DFT results

Ge diffusion in bulk Ir | PBEsol (remark: the same calculation in r2SCAN missed its lab check) | Q_d, including any defect formation: 3.87 eV
α-gallium nitride, vacant Ga site paired with a substitutional Mn impurity at the Ga site, charge -3, spin 2, about Cs symmetry, nucleus: Mn with 4 N at 1.83 to 2.07 Å, part of the defect and with the most spin | HSE06 (remark: may be spin-contaminated) | Voronoi spin population of the atom: 3.999 electrons | s-projected spin magnetization within the atom's PAW sphere: 0.026 electrons | atomic p spin population ρ_p (PAW sphere): 0.072 electrons | atomic d spin population ρ_d (PAW sphere): 3.787 electrons
ZrN(100) from a bare start, with 7.2 N per nm² substituted, each by 2 O, removal of one surface atom as NO(g), surface unit cell of 0.84 nm² | r2SCAN+rVV10 (remark: not checked against measurements; a rebuilt layer, which a real surface needn't reach; an upper bound) | lowest removal energy found among the sites, with any ligands supplied by the surface: 10.99 eV
gas-phase dissociative electron attachment e⁻ + NbPhCl4 → NbPhCl3 + Cl⁻ | ωB97M-V//ωB97X-D3(BJ) (remark: not checked against measurements) | thermochemical threshold at 0 K: -0.59 eV
initially bare α-quartz SiO2(0001), closed by siloxane bridges, after replacing 7.0 O per nm² by S, reaction O(surface) + 1/2 S2(g) → S(surface) + 1/2 O2(g), surface unit cell of 1.44 nm² | rev-vdW-DF2//r2SCAN+rVV10 (remark: not checked against measurements) | avg. reaction energy, zero to current coverage: 2.81 eV
gallium zinc oxide (amorphous, 1 Ga per 5 Zn), Zn atom (bonded to 3 O; to 4 O without the defect; 3.24 Å from the defect) at interstitial H (charge -1; as H on metal; nearest metals Zn at 1.6 Å, Ga at 1.7 Å, Ga at 3.1 Å, Zn at 3.2 Å and Zn at 3.4 Å) | HSE06 on r2SCAN geometries (remark: such values missed their lab check; a learned potential made the glass; usually not the lowest form at this charge) | zinc-67 quadrupolar coupling C_Q: 59.6 MHz
cubic scandia, substitutional Al impurity at the Sc site, 6-fold O-coordinated Sc site, mean distance 2.12 Å, total magnetic moment 1 μB for q = +1 and 0 μB for q = 0, metastable configuration for q = +1 | HISS (remark: from an extrapolated curve; such values missed their lab check) | E(q = +1, R_eq of q = 0) − E(q = +1, R_eq of q = +1): 1.39 eV | Huang–Rhys factor for lattice relaxation after the charge-state change 0 → +1, evaluated in charge state +1: 28
Si0.5Ge0.5(100) slab with one Si-bound OH and one Ge-bound H per dimer, alternating between the two sides of the row, surface O atom (bonded to H and Si, and to Hf of the adsorbate; level with the adsorbate-free surface's top heavy atom) beside intact adsorbed HfCl4, coverage = 0.82/nm2 | r2SCAN+rVV10 (remark: one random arrangement of the alloy) | r(O-H): 0.97 Å | r(O-Si): 1.74 Å | d(O–Hf_ads): 2.26 Å
CH3CH2CH2CH2 on Al/Cu-terminated η2-CuAl(001) (axis setting b < c < a) | rev-vdW-DF2 | d_min(C–Al), adsorbate C to surface Al: 2.01 Å | longest C-C bond length in the adsorbate: 1.53 Å
bare (0001)-oriented ruthenium surface, ordered monolayer of the amine C18H39N (R-NH2 → RNH2*, R = octadecyl), 2-molecule cell, 4.54 molecules/nm² | BEEF-vdW on rev-vdW-DF2 geometries (remark: not checked against measurements) | monolayer formation energy per molecule from the uncoated substrate and the vapor (negative values favorable): -1.66 eV | φ (uncoated substrate): 5.23 eV
interstitial molecular O2 in amorphous In-Ga-Zn-O with In:Ga:Zn of 4:1:1 | r²SCAN (remark: a learned potential made the glass; not checked against measurements; it may sooner change its charge at most sites; a lower hop is often missed; one hop doesn't show how mobile it is; the sites that gave a value needn't be typical) | spread (1σ) over sites adjacent to voids in the lowest barrier for an elementary O2 diffusion step at charge 0: 0.88 eV
Al(CH3CH(CH2)CH3)(CH2CHCH2)* decomposition to Al(CH3CH(CH2)CH3)* and CH2CHCH2* on aluminum-terminated Ni2Al3(10-11) | RPBE//rev-vdW-DF2 (remark: this method puts whole depositions too far uphill) | reaction energy with each species adsorbed separately: -0.76 eV
atomic Cl on the mixed Al/Ru-terminated RuAl(110) surface | RPBE//rev-vdW-DF2 (remark: the same calculation in rev-vdW-DF2 missed its lab check on binding energies) | harmonic free energy of adsorption at 10 Pa and 200 °C: -2.13 eV | harmonic free energy of adsorption at 10 Pa and 300 °C: -1.92 eV | harmonic free energy of adsorption at 10 Pa and 400 °C: -1.72 eV
indium gallium oxide (amorphous, 2 In per 1 Ga), O atom (bonded to 3 In and 1 Ga at 1.90 to 2.32 Å), defect-free quenched configuration #3 | LAK on r2SCAN geometries (remark: such values missed their lab check; a learned potential made the glass; the sign means little, as η is near 1) | electric quadrupole coupling constant C_Q of the O-17 nucleus: -1.84 MHz
reaction Ni(tmeda)Cl2* + Al* → Ni(tmeda)Cl* + AlCl* on Al/Ni-terminated NiAl(110) precovered with 12.2 Al per nm², 1.64 nm² cell, tmeda: tetramethylethylenediamine | RPBE//rev-vdW-DF2 (remark: the surface itself rearranges; the clean surface was searched harder than the layer; the clean surface's cell may differ in width) | ΔE_a,app (covered − clean), with gas-phase reference states: -0.79 eV
a-InGaZnO (In:Ga:Zn = 5:1:6), O atom (neighbours Zn at 1.91 Å (which has 4 O), Zn at 1.93 Å (4 O), In at 2.11 Å (4 O); 2.7 Å from the defect) at interstitial H (charge -1; as H on metal; nearest metals Zn at 1.7 Å, In at 1.9 Å, Zn at 2.2 Å, Zn at 3.3 Å and In at 3.5 Å) | r²SCAN (remark: not checked against measurements; a learned potential made the glass; usually not the lowest form at this charge; without the cell's charged background, about 0.2 eV higher per unit of positive charge; with the core hole its sign may differ) | O 1s XPS binding energy shift (initial-state approximation) referenced to the mean of all O sites in the defect-free film: -0.30 eV | initial-state ΔBE(O 1s) vs. the same atom without the defect: -1.09 eV